Simulation summary

With DFT (r2SCAN), we obtain for SrCu₄As₂ (space group R3̄m, #166) (slab: large) (remark: −0.07 eV and +0.54 eV on other faces) an adsorption energy of H less that of CO by r2SCAN of 0.61 eV.
With DFT (r2SCAN), we obtain for Pd₂₀Te₇ (space group R3̄, #148) an adsorption energy of H less that of CO by r2SCAN of 1.24 eV.
With DFT (r2SCAN), we obtain for BaPd₂Bi₂ (space group P2₁/m, #11) (slab: large) (remark: +0.84 eV on another face) an adsorption energy of H less that of CO by r2SCAN of 1.07 eV.
With DFT (r2SCAN), we obtain for LiCu₂Se₂ (space group P4̄2₁m, #113) (slab: large) (remark: +0.79 eV on another face) an adsorption energy of H less that of CO by r2SCAN of 1.13 eV.